{"formula": "single hafnium adatom on suspended monolayer MoSe2 (1H polytype) without defects", "case": "at the energy maximum along the penetration reaction coordinate", "xc": "r2SCAN+rVV10", "remark": "the top is a crossing of two electronic states; a lower path may be missing; the highest hop lies on one face, not in the crossing", "perpendicular distance from the mid-plane of the sheet [Å]": 2.93, "q_Bader(Hf) [e]": 1.33, "site-projected moment of Hf (Hirshfeld scheme) [μ_B]": 0.24, "total magnetic moment [μ_B]": 2, "shortest Hf-Se distance [Å]": 2.48, "shortest Hf-Mo distance [Å]": 2.90}
{"formula": "one Cs atom on unsupported monolayer 1H-MoS2 with a 21.8° tilt boundary of pentagon-heptagon pairs, Mo-Mo bonded", "case": "relaxed adsorption geometry", "xc": "r2SCAN+rVV10", "remark": "this method missed its lab check", "perpendicular distance from the mid-plane of the sheet [Å]": 3.96}
{"formula": "lone copper adatom on suspended monolayer graphene with a subnanometre one-ring pore (six C atoms removed) whose 6 edge atoms are each capped by one fluorine atom", "case": "at the energy maximum along the penetration reaction coordinate", "xc": "r2SCAN+rVV10", "perpendicular distance from the mid-plane of the sheet [Å]": 0.72, "q_Bader(Cu) [e]": 0.86, "site-projected moment of Cu (Hirshfeld scheme) [μ_B]": 0.29, "total magnetic moment [μ_B]": 1, "shortest Cu-F distance [Å]": 1.92, "shortest Cu-C distance [Å]": 1.93}
{"formula": "one Nb atom on free-standing monolayer 1H-MoSe2 with one Mo vacancy", "case": "where it lands", "xc": "r2SCAN+rVV10", "remark": "this method missed its lab check", "perpendicular distance from the mid-plane of the sheet [Å]": 0.00}
{"formula": "one C atom on free-standing graphene with a single C vacancy", "case": "where it lands", "xc": "r2SCAN+rVV10", "perpendicular distance to the sheet mid-plane [Å]": 0.00, "magnetic moment in the PAW sphere of C [μB]": 0.00, "shortest distance from the guest C to the sheet's C [Å]": 1.42, "largest sheet-atom displacement [Å]": 0.20, "total spin magnetic moment [μ_B]": 0.00}
{"formula": "single gold atom on free-standing graphene with a C monovacancy under a 2% biaxial tensile strain", "case": "at the energy maximum along the penetration reaction coordinate", "xc": "r2SCAN+rVV10", "perpendicular distance from the mid-plane of the sheet [Å]": 0.00, "q_Bader(Au) [e]": 0.45, "site-projected moment of Au (Hirshfeld scheme) [μ_B]": 0.14, "total magnetic moment [μ_B]": 1, "shortest Au-C distance [Å]": 1.87, "E_def(sheet) [eV]": 2.36}
{"formula": "single ruthenium atom on free-standing graphene with a C monovacancy under a 6% biaxial tensile strain", "case": "relaxed adsorption geometry", "xc": "r2SCAN+rVV10", "remark": "this method missed its lab check", "perpendicular distance from the mid-plane of the sheet [Å]": 0.90}
{"formula": "one Zn atom on free-standing graphene with a divacancy whose 4 rim atoms are replaced by N and O in turn", "case": "where it lands", "xc": "r2SCAN+rVV10", "remark": "this method missed its lab check", "perpendicular distance from the mid-plane of the sheet [Å]": 1.05}
{"formula": "lone platinum (Pt) atom on free-standing monolayer h-BN with a six-atom vacancy (one ring) singly H-terminated at each of 6 rim atoms", "case": "relaxed adsorption geometry", "xc": "r2SCAN+rVV10", "remark": "this method missed its lab check", "perpendicular distance from the mid-plane of the sheet [Å]": 2.02}
{"formula": "free-standing defect-free H-phase MoS2 monolayer with one Ru adatom, at 4% biaxial tensile strain", "case": "at the energy maximum along the penetration reaction coordinate", "xc": "r2SCAN+rVV10", "perpendicular distance from the mid-plane of the sheet [Å]": 0.94, "q_Bader(Ru) [e]": 0.35, "site-projected moment of Ru (Hirshfeld scheme) [μ_B]": 0.02, "total magnetic moment [μ_B]": 0, "shortest Ru-S distance [Å]": 2.27, "shortest Ru-Mo distance [Å]": 2.40}
{"formula": "Sn single atom on pristine 1T-phase PtS2 monolayer, free-standing", "case": "at the energy maximum along the penetration reaction coordinate", "xc": "r2SCAN+rVV10", "perpendicular distance from the mid-plane of the sheet [Å]": 0.78, "q_Bader(Sn) [e]": 1.34, "site-projected moment of Sn (Hirshfeld scheme) [μ_B]": 0.00, "total magnetic moment [μ_B]": 0, "shortest Sn-S distance [Å]": 2.32, "shortest Sn-Pt distance [Å]": 2.50}
{"formula": "free-standing monolayer 1H-MoS2 with one Nb_Mo substitutional defect and one adsorbed Ti atom", "case": "relaxed adsorption geometry", "xc": "r2SCAN+rVV10", "remark": "this method missed its lab check", "perpendicular distance from the mid-plane of the sheet [Å]": 3.04}
{"formula": "free-standing defect-free H-phase WSe2 monolayer with one Co adatom, at 4% biaxial tensile strain", "case": "at the energy maximum along the penetration reaction coordinate", "xc": "r2SCAN+rVV10", "perpendicular distance from the mid-plane of the sheet [Å]": 1.90, "q_Bader(Co) [e]": 0.27, "site-projected moment of Co (Hirshfeld scheme) [μ_B]": 1.17, "total magnetic moment [μ_B]": 1, "shortest Co-W distance [Å]": 2.19, "shortest Co-Se distance [Å]": 2.21}
{"formula": "one Cu atom on free-standing pristine hexagonal bilayer SiO2", "case": "where it lands", "xc": "r2SCAN+rVV10", "remark": "this method missed its lab check", "perpendicular distance from the mid-plane of the sheet [Å]": 3.80}
{"formula": "single In atom on freestanding 1T-ZrS2 monolayer with two S vacancies at nearest sites on opposite faces", "case": "at the energy maximum along the penetration reaction coordinate", "xc": "r2SCAN+rVV10", "perpendicular distance from the mid-plane of the sheet [Å]": 1.33, "q_Bader(In) [e]": 0.00, "site-projected moment of In (Hirshfeld scheme) [μ_B]": 0.00, "total magnetic moment [μ_B]": 1, "shortest In-Zr distance [Å]": 2.99, "E_def(sheet) [eV]": 1.92}
{"formula": "single palladium adatom on suspended monolayer MoTe2 (1H polytype) without defects", "case": "relaxed adsorption geometry", "xc": "r2SCAN+rVV10", "remark": "this method missed its lab check", "perpendicular distance from the mid-plane of the sheet [Å]": 3.00}
{"formula": "one Sn atom on a free-standing 1H-TaS2 monolayer with a top-bottom S vacancy pair at the closest possible separation", "case": "relaxed adsorption geometry", "xc": "rev-vdW-DF2", "remark": "the same calculation in r2SCAN+rVV10 missed its lab check", "perpendicular distance from the mid-plane of the sheet [Å]": 2.68}
{"formula": "one Sb atom on a freestanding ML h-BN membrane with a tetra-vacancy (N site and its three nearest-neighbour sites empty)", "case": "at the energy maximum along the penetration reaction coordinate", "xc": "r2SCAN+rVV10", "remark": "the top is a crossing of two electronic states", "perpendicular distance from the mid-plane of the sheet [Å]": 0.26, "q_Bader(Sb) [e]": 1.74, "site-projected moment of Sb (Hirshfeld scheme) [μ_B]": 0.12, "total magnetic moment [μ_B]": 3, "shortest Sb-N distance [Å]": 1.98, "E_def(sheet) [eV]": 0.95}
{"formula": "one Bi atom on free-standing monolayer 1H-NbS2 with two S vacancies, one in each face and as close as they can be", "case": "where it lands", "xc": "rev-vdW-DF2", "remark": "the same calculation in r2SCAN+rVV10 missed its lab check", "perpendicular distance from the mid-plane of the sheet [Å]": 2.44}
{"formula": "one Kr atom on free-standing graphene with a six-atom hole (one ring) whose 6 rim atoms each carry one H", "case": "activated complex for permeation", "xc": "r2SCAN+rVV10", "perpendicular distance to the sheet mid-plane [Å]": 0.01, "radial distance from the surface normal through the defect centre [Å]": 0.00, "q_Bader(Kr) [e]": 0.03, "distance from the guest Kr to the nearest H atom in the sheet [Å]": 2.19, "pore expansion ⟨Δr∥⟩ (mean in-plane displacement of the nearest atoms, positive away from the guest) [Å]": 0.12, "largest sheet-atom displacement [Å]": 1.32}
{"formula": "one Ru atom on free-standing pristine monolayer 1H-WSe2, at 2% biaxial tension", "case": "at the transition state for passing through", "xc": "r2SCAN+rVV10", "perpendicular distance from the mid-plane of the sheet [Å]": 0.00, "q_Bader(Ru) [e]": 0.02, "site-projected moment of Ru (Hirshfeld scheme) [μ_B]": 0.73, "total magnetic moment [μ_B]": 2, "shortest Ru-W distance [Å]": 2.42, "shortest Ru-Se distance [Å]": 2.54}
{"formula": "one Ga atom on free-standing pristine graphene", "case": "where it lands", "xc": "r2SCAN+rVV10", "remark": "this method missed its lab check", "perpendicular distance from the mid-plane of the sheet [Å]": 2.16}
{"formula": "single K adatom on a free-standing pristine GaS monolayer", "case": "relaxed adsorption geometry", "xc": "r2SCAN+rVV10", "remark": "this method missed its lab check", "perpendicular distance from the mid-plane of the sheet [Å]": 4.64}
{"formula": "one Co adatom on unsupported graphene with a double vacancy whose 4 dangling bonds are each capped by one H", "case": "at the energy maximum along the penetration reaction coordinate", "xc": "r2SCAN+rVV10", "perpendicular distance from the mid-plane of the sheet [Å]": 0.39, "q_Bader(Co) [e]": 0.62, "site-projected moment of Co (Hirshfeld scheme) [μ_B]": 0.51, "total magnetic moment [μ_B]": 1, "shortest Co-H distance [Å]": 1.48, "shortest Co-C distance [Å]": 1.87}